Simulation summary

1. monoclinic CuSe4Y5 (space group #12): r²SCAN interband part of Im ε(ω) at a photon energy of 0.5 eV 50, interband part of Im ε(ω) at a photon energy of 0.75 eV 39, interband part of Im ε(ω) at a photon energy of 1 eV 28, interband part of Im ε(ω) at a photon energy of 1.25 eV 18, interband part of Im ε(ω) at a photon energy of 1.5 eV 11, interband part of Im ε(ω) at a photon energy of 2 eV 7.0
2. monoclinic Ge2Mg2Rh (space group #12): r²SCAN interband part of Im ε(ω) at a photon energy of 3 eV 16, interband part of Im ε(ω) at a photon energy of 5 eV 7.4
3. tetragonal AlBaGa2Ru (space group #123): r²SCAN interband part of Im ε(ω) at a photon energy of 3 eV 16, interband part of Im ε(ω) at a photon energy of 5 eV 7.7
4. DyNi4Cd (space group F-43m): r²SCAN interband part of Im ε(ω) at a photon energy of 3 eV 9.7, interband part of Im ε(ω) at a photon energy of 5 eV 7.8
5. CaBi (space group P4/mmm): r2SCAN+rVV10 interband part of Im ε(ω) at a photon energy of 0.5 eV 3.6, interband part of Im ε(ω) at a photon energy of 0.75 eV 1.1, interband part of Im ε(ω) at a photon energy of 1 eV 0.69, interband part of Im ε(ω) at a photon energy of 1.25 eV 0.61, interband part of Im ε(ω) at a photon energy of 1.5 eV 1.1, interband part of Im ε(ω) at a photon energy of 2 eV 4.5
6. Ca2Ni3RhSb4 (space group P-4m2): r²SCAN interband part of Im ε(ω) at a photon energy of 0.5 eV 56, interband part of Im ε(ω) at a photon energy of 0.75 eV 48, interband part of Im ε(ω) at a photon energy of 1 eV 28, interband part of Im ε(ω) at a photon energy of 1.25 eV 22, interband part of Im ε(ω) at a photon energy of 1.5 eV 14, interband part of Im ε(ω) at a photon energy of 2 eV 10
7. tetragonal Fe5TiV4 (space group #123): r²SCAN interband part of Im ε(ω) at a photon energy of 0.5 eV 57, interband part of Im ε(ω) at a photon energy of 0.75 eV 28, interband part of Im ε(ω) at a photon energy of 1 eV 25, interband part of Im ε(ω) at a photon energy of 1.25 eV 26, interband part of Im ε(ω) at a photon energy of 1.5 eV 23, interband part of Im ε(ω) at a photon energy of 2 eV 17
8. Sc6P5S (space group C2/m): r²SCAN interband part of Im ε(ω) at a photon energy of 0.5 eV 0.70, interband part of Im ε(ω) at a photon energy of 0.75 eV 0.23, interband part of Im ε(ω) at a photon energy of 1 eV 1.6, interband part of Im ε(ω) at a photon energy of 1.25 eV 4.9, interband part of Im ε(ω) at a photon energy of 1.5 eV 9.0, interband part of Im ε(ω) at a photon energy of 2 eV 10
9. monoclinic CuSSe2Y4 (space group #10): r²SCAN interband part of Im ε(ω) at a photon energy of 0.5 eV 37, interband part of Im ε(ω) at a photon energy of 0.75 eV 30, interband part of Im ε(ω) at a photon energy of 1 eV 24, interband part of Im ε(ω) at a photon energy of 1.25 eV 15, interband part of Im ε(ω) at a photon energy of 1.5 eV 12, interband part of Im ε(ω) at a photon energy of 2 eV 6.9
10. cubic AlFe4Zr (space group #216): r²SCAN interband part of Im ε(ω) at a photon energy of 0.5 eV 78, interband part of Im ε(ω) at a photon energy of 0.75 eV 66, interband part of Im ε(ω) at a photon energy of 1 eV 47, interband part of Im ε(ω) at a photon energy of 1.25 eV 34, interband part of Im ε(ω) at a photon energy of 1.5 eV 32, interband part of Im ε(ω) at a photon energy of 2 eV 24
11. trigonal Ba3InO9Sb2 (space group #164): r²SCAN interband part of Im ε(ω) at a photon energy of 0.5 eV 0.00, interband part of Im ε(ω) at a photon energy of 0.75 eV 0.00, interband part of Im ε(ω) at a photon energy of 1 eV 0.00, interband part of Im ε(ω) at a photon energy of 1.25 eV 0.40, interband part of Im ε(ω) at a photon energy of 1.5 eV 5.0, interband part of Im ε(ω) at a photon energy of 2 eV 1.1
12. tetragonal NPtTaV2 (space group #123): r²SCAN interband part of Im ε(ω) at a photon energy of 3 eV 15, interband part of Im ε(ω) at a photon energy of 5 eV 9.3